Simulation summary

DFT-r2SCAN predicts that the (001) LiMgOF surface (P4/nmm, tetragonal) has a surface energy of 0.48 J/m2.
PBEsol against the same mixture relaxed again predicts that GeSiO4 (C2/c) (compare: mixture) has an energy in PBEsol above the mixture of its competing phases of 76 meV per atom.
DFT-r2SCAN predicts that RhTaO4 (Cmm2, orthorhombic) has a volume of 11.2 Å³/atom.
r2SCAN+rVV10 gives GaHfSe3 (R-3, rhombohedral) a formation energy of -1.08 eV/atom.